polar orthorhombic ZrO$_2$ (space group Pca2_1) with 6.25% of the cations replaced by Y and 6.25% by Ta, (001) layer under equibiaxial strain of +2%, one Zr$_{28}$Y$_2$Ta$_2$O$_{64}$ special quasi-random cell, domain-wall-free switching through Pbcm with oxygen displaced across the cation layers / LDA (remark: the same calculation in r2SCAN+rVV10 missed its lab check; real films switch at far lower fields) / intrinsic coercive field from the maximum slope of the switching path, forward 13.6 MV/cm / ideal coercive field from the steepest point of the switching energy profile, backward 13.8 MV/cm
amorphous HfO$_2$/amorphous SiO$_2$ stack sandwiched between TiN(001) electrodes with 1.7 additional oxygen atoms/nm², O atom (bonded to 1 Si at 1.59 Å and 1 Ti at 1.85 Å with an angle of 157°; 2.0 Å into the amorphous SiO2 from the electrode's outer plane) in a stack / r2SCAN ΔSCF (remark: atoms' shifts narrowly missed their lab check; one small model of the interface; the shift's zero is unsure by a few tenths of an eV; includes this model's interface dipole) / O 1s binding energy shift relative to the average in amorphous HfO$_2$ at 3 to 5.5 Å from the metal -0.79 eV